Simulation summary

HSE06 on r2SCAN geometries gives a Ga atom (bonded to 4 O; 3.67 Å from the defect) (the lower in coupling of 2 such) at an O vacancy holding one H (charge +1; as H on metal; the missing O was bonded to 2 In, 1 Ga and 1 Zn; nearest metals Ga at 2.0 Å, In at 2.0 Å, In at 2.5 Å, Zn at 2.8 Å and Zn at 3.5 Å) in low-density a-InGaZnO4 (ρ = 4.75 g/cm³) (remark: such values missed their lab check; a learned potential made the glass) a ⁷¹Ga quadrupolar coupling constant C_Q of -21.2 MHz.